{"compound": "sinoite (disilicon dinitride oxide)", "system": "Si-site Ti (Ti_{Si}), under the most favourable growth conditions for the dopant, Δμ_Ti = -2.87 eV and Δμ_Si = -1.69 eV relative to the elemental phases", "method": "r2SCAN with HSE06 band edges", "remark": "an unsure finite-size correction; not checked against measurements", "formation energy at the VBM for charge state -3 [eV]": 18.43, "formation energy at the VBM for charge state -4 [eV]": 25.97}
{"compound": "tetragonal perovskite barium titanate", "system": "Ba-site Sn (Sn_{Ba}), under the most favourable growth conditions for the dopant, Δμ_Sn = 0 eV and Δμ_Ba = -4.07 eV relative to the elemental phases", "method": "r2SCAN with HSE06 band edges", "remark": "the perfect host is probably unstable at 0 K; not checked against measurements", "formation energy at the VBM for charge state +2 [eV]": -2.47, "formation energy at the VBM for charge state +1 [eV]": -1.03, "formation energy at the VBM for charge state 0 [eV]": 0.64, "midgap formation energy [eV]": 0.62}
{"compound": "2H-molybdenum disulfide", "system": "Mo-site Cr (Cr_{Mo}), under the most favourable growth conditions for the dopant, Δμ_Cr = -2.66 eV and Δμ_Mo = -2.97 eV relative to the elemental phases", "method": "r2SCAN+rVV10 with HSE06 band edges", "remark": "not checked against measurements", "formation energy at the VBM for charge state 0 [eV]": 0.84, "formation energy at the VBM for charge state -1 [eV]": 1.95, "midgap formation energy [eV]": 0.84}
{"compound": "monoclinic ordered Sc0.125Al0.875N", "space_group": "Cm", "system": "Zn interstitial (Zn_{i}), ordered phase of the alloy, optimal growth conditions for incorporation, Zn chemical potential 0 eV relative to its elemental reference", "method": "r2SCAN with HSE06 band edges", "remark": "a lower state may be missing; an unsure finite-size correction; not checked against measurements", "formation energy at the VBM for charge state -4 [eV]": 28.45}
{"compound": "sphalerite zinc telluride", "system": "N interstitial (N_{i}), optimal growth conditions for doping, N at -1.03 eV on a chemical-potential scale where the pure element is 0", "method": "r2SCAN+rVV10 with HSE06 band edges", "remark": "a lower state may be missing; not checked against measurements", "formation energy at the VBM for charge state +1 [eV]": 4.08, "formation energy at the VBM for charge state 0 [eV]": 4.43, "formation energy at the VBM for charge state -1 [eV]": 5.46, "formation energy at the VBM for charge state -2 [eV]": 7.76, "formation energy at the VBM for charge state -3 [eV]": 9.58, "midgap formation energy [eV]": 4.29}
{"compound": "YAG (YAG)", "space_group": "Ia-3d", "system": "O-site N (N_{O}), μi = μi(pure element) for every species", "method": "HSE06", "remark": "an unsure finite-size correction; not checked against measurements", "formation energy at the VBM for charge state +5 [eV]": -1.27}
{"compound": "monoclinic arsenic triselenide (As2Se3)", "space_group": "C2/m", "system": "As-site Mg (Mg_{As}), 4i site, CN = 6 (Se), d_avg = 2.68 Å, optimal growth limit for incorporation, with μ_Mg − μ_Mg(elemental) = -2.88 eV and μ_As − μ_As(elemental) = -0.2 eV", "method": "r2SCAN+rVV10 with HSE06 band edges + a hydrogenic model with r2SCAN's band mass", "remark": "not checked against measurements", "formation energy at the VBM for charge state 0 [eV]": 0.54}
{"compound": "zincblende aluminum arsenide", "space_group": "F-43m", "system": "Au interstitial (Au_{i}), optimal growth conditions for doping, Au at 0 eV on a chemical-potential scale where the pure element is 0", "method": "r2SCAN with HSE06 band edges", "remark": "a lower state may be missing; the defect may not keep this charge in a larger cell; not checked against measurements", "formation energy at the VBM for charge state +2 [eV]": 1.52}
{"compound": "orthorhombic ordered Hf0.5Zr0.5O2", "space_group": "Cmmm", "system": "Zr-site La (La_{Zr}), under the most favourable growth conditions for the dopant, Δμ_La = -8.08 eV and Δμ_Zr = -9.04 eV relative to the elemental phases", "method": "r2SCAN with HSE06 band edges", "remark": "the host itself is unstable; the chemical potentials are unsure; not checked against measurements", "formation energy at the VBM for charge state +1 [eV]": 3.17, "formation energy at the VBM for charge state -1 [eV]": 3.70, "midgap formation energy [eV]": 1.06}
{"compound": "cubic perovskite strontium titanate", "system": "Ti-site Ru (Ru_{Ti}), under the most favourable growth conditions for the dopant, Δμ_Ru = 0 eV and Δμ_Ti = -6.88 eV relative to the elemental phases", "method": "r2SCAN with HSE06 band edges", "remark": "not checked against measurements", "formation energy at the VBM for charge state +3 [eV]": -3.71, "formation energy at the VBM for charge state +2 [eV]": -2.95, "formation energy at the VBM for charge state +1 [eV]": -2.12, "formation energy at the VBM for charge state 0 [eV]": 0.10, "formation energy at the VBM for charge state -1 [eV]": 2.50, "formation energy at the VBM for charge state -2 [eV]": 5.06}
{"compound": "2H-aluminum nitride", "system": "N-site Br (Br_{N}), under the most favourable growth conditions for the dopant, Δμ_Br = -1.67 eV and Δμ_N = -3.26 eV relative to the elemental phases", "method": "r2SCAN with HSE06 band edges", "remark": "not converged with the cell's size; not checked against measurements", "formation energy at the VBM for charge state +2 [eV]": -1.86, "midgap formation energy [eV]": 3.74}
{"compound": "zincblende Ge0.5Si0.5", "space_group": "F-43m", "system": "Si-site Be (Be_{Si}), under the most favourable growth conditions for the dopant, Δμ_Be = 0 eV and Δμ_Si = 0 eV relative to the elemental phases", "method": "r2SCAN with HSE06 band edges + a hydrogenic model with r2SCAN's band mass", "remark": "not checked against measurements", "formation energy at the VBM for charge state 0 [eV]": 1.94, "formation energy at the VBM for charge state -1 [eV]": 1.98}
{"compound": "hexagonal cadmium selenide", "system": "Cd-site As (As_{Cd}), under the most favourable growth conditions for the dopant, Δμ_As = 0 eV and Δμ_Cd = -1.22 eV relative to the elemental phases", "method": "r2SCAN+rVV10 with HSE06 band edges", "remark": "the defect may not keep this charge in a larger cell; an unsure finite-size correction; not checked against measurements", "formation energy at the VBM for charge state +3 [eV]": 0.47}
{"compound": "anosovite-type tantalum(V) nitride", "system": "Ru interstitial (Ru_{i}), μi = μi(pure element) for every species", "method": "HSE06", "remark": "a lower state may be missing; an unsure finite-size correction; a hybrid suits this metal reservoir poorly; not checked against measurements", "formation energy at the VBM for charge state +5 [eV]": -3.00}
{"compound": "triclinic ordered GeSe0.75S0.25", "space_group": "P-1", "system": "Ge-site Cu (Cu_{Ge}), an ordered alloy, on the 2i site with 1 S + 2 Se neighbours at a mean 2.53 Å, in the growth that favours it most, with chemical potentials relative to the elements of -0.37 eV for Cu and 0 eV for Ge", "method": "r2SCAN+rVV10 with HSE06 band edges", "remark": "not checked against measurements", "formation energy at the VBM for charge state 0 [eV]": 1.18, "formation energy at the VBM for charge state -1 [eV]": 1.24, "formation energy at the VBM for charge state -2 [eV]": 3.30, "formation energy at the VBM for charge state -3 [eV]": 4.05, "midgap formation energy [eV]": 0.51}
{"compound": "tungstenite (tungsten disulfide)", "space_group": "P63/mmc", "system": "W-site Co (Co_{W}), under the most favourable growth conditions for the dopant, Δμ_Co = -0.9 eV and Δμ_W = -2.08 eV relative to the elemental phases", "method": "r2SCAN+rVV10 with HSE06 band edges", "remark": "not checked against measurements", "formation energy at the VBM for charge state +1 [eV]": 2.76, "formation energy at the VBM for charge state 0 [eV]": 2.81, "formation energy at the VBM for charge state -1 [eV]": 3.54, "formation energy at the VBM for charge state -2 [eV]": 4.50, "formation energy at the VBM for charge state -3 [eV]": 6.47, "midgap formation energy [eV]": 2.75}
{"compound": "m-zirconia", "system": "Zr-site Sn (Sn_{Zr}), under the most favourable growth conditions for the dopant, Δμ_Sn = 0 eV and Δμ_Zr = -5.63 eV relative to the elemental phases", "method": "r2SCAN with HSE06 band edges", "remark": "not checked against measurements", "formation energy at the VBM for charge state 0 [eV]": 0.56, "formation energy at the VBM for charge state -1 [eV]": 5.15, "formation energy at the VBM for charge state -2 [eV]": 9.35, "midgap formation energy [eV]": 0.56}
{"compound": "CuAu-ordered Ga0.5Al0.5As", "space_group": "P-4m2", "system": "Ga-site Pt (Pt_{Ga}), ordered alloy, under the most favorable growth conditions for the defect, Δμ_Pt = -1.24 eV and Δμ_Ga = -0.64 eV relative to the elemental phases", "method": "r2SCAN with HSE06 band edges", "remark": "not checked against measurements", "formation energy at the VBM for charge state +2 [eV]": 2.31, "formation energy at the VBM for charge state +1 [eV]": 2.36, "formation energy at the VBM for charge state 0 [eV]": 2.80, "formation energy at the VBM for charge state -1 [eV]": 3.69, "formation energy at the VBM for charge state -2 [eV]": 5.21, "formation energy at the VBM for charge state -3 [eV]": 7.44}
{"compound": "corundum-type gallium oxide", "system": "Li interstitial (Li_{i}), μ_Li = 0 eV referenced to elemental Li", "method": "r2SCAN with HSE06 band edges", "remark": "a lower state may be missing; not checked against measurements", "formation energy at the VBM for charge state +1 [eV]": -4.19, "midgap formation energy [eV]": -1.87}
{"compound": "rhombohedral YOF", "space_group": "R-3m", "system": "P on O's site, with the pure elements as reservoirs", "method": "HSE06", "remark": "an unsure finite-size correction; not checked against measurements", "formation energy at the VBM for charge state +5 [eV]": -6.58}
{"compound": "polar orthorhombic hafnium oxide", "space_group": "Pca21", "system": "Hf-site Na (Na_{Hf}), under the most favourable growth conditions for the dopant, Δμ_Na = -2.32 eV and Δμ_Hf = -9.15 eV relative to the elemental phases", "method": "r2SCAN with HSE06 band edges", "remark": "not checked against measurements", "formation energy at the VBM for charge state -1 [eV]": 6.17, "formation energy at the VBM for charge state -3 [eV]": 8.88, "midgap formation energy [eV]": -0.24}
{"compound": "rutile MgF2", "space_group": "P42/mnm", "system": "interstitial Si, with the pure elements as reservoirs", "method": "HSE06", "remark": "a lower state may be missing; the guest may have taken a host atom's site; not checked against measurements", "formation energy at the VBM for charge state -1 [eV]": 16.07}
{"compound": "cubic boron arsenide", "system": "B-site Na (Na_{B}), under the most favourable growth conditions for the dopant, Δμ_Na = -1.34 eV and Δμ_B = -0.24 eV relative to the elemental phases", "method": "r2SCAN with HSE06 band edges", "remark": "not checked against measurements", "formation energy at the VBM for charge state +1 [eV]": 5.30, "formation energy at the VBM for charge state -1 [eV]": 6.80, "formation energy at the VBM for charge state -2 [eV]": 8.40}
{"compound": "β-molybdenum disilicide", "space_group": "P6222", "system": "Ru interstitial (Ru_{i}), optimal growth conditions for doping, Ru at -0.83 eV on a chemical-potential scale where the pure element is 0", "method": "r2SCAN with HSE06 band edges", "remark": "an unsure finite-size correction; a lower state may be missing; not checked against measurements", "formation energy at the VBM for charge state -2 [eV]": 6.04, "formation energy at the VBM for charge state -4 [eV]": 7.38, "midgap formation energy [eV]": 5.50}